First-principles data

1. gamma-TaNO(100) surface, t_film = 18.6 Å: RPBE electron affinity χ 4.63 eV
2. PbSnSSe [R3m], (11-20) surface, 6.3 Å film: HSEsol electron affinity χ 3.92 eV
3. rhombohedral GeTiO3 [R-3], nanosheet, 2L: rev-vdW-DF2 electron affinity χ 4.14 eV
4. monoclinic In3GaTe4 (indium gallium telluride) [Pm], nanosheet, 2L: DFT-LDA (remark: doubtful) electron affinity χ 4.32 eV
5. pyrite-type RuSe2(001) surface, t_film = 11.9 Å: HSE06@PBE electron affinity χ 4.39 eV
6. monoclinic Ga4P2AsSb(010) surface [Cm], t_film = 8.0 Å: DFT-LDA electron affinity χ 4.22 eV
7. MnNiCl4 (manganese nickel chloride), In_Mn in a sheet, 16.7% In doping: HSE06 hybrid DFT electron affinity χ 4.22 eV
8. Na3PS4, slab model of the (001) surface, film thickness ~14 Å, plane indexed on the ordered lattice: WC electron affinity χ 3.35 eV
9. orthorhombic SiCO4(110) surface [C222_1], t_film = 4.5 Å: r2SCAN meta-GGA electron affinity χ 1.86 eV
10. trigonal Ga2PAs(11-20) surface [P3m1], t_film = 3.9 Å: DFT (PBEsol) electron affinity χ 3.84 eV
11. TiSSe [P63mc], sheet, 3 layers: r2SCAN meta-GGA (remark: doubtful) electron affinity χ 5.93 eV
12. monoclinic In6P5As(010) surface [Cm], t_film = 18.8 Å: DFT (PBE) electron affinity χ 4.32 eV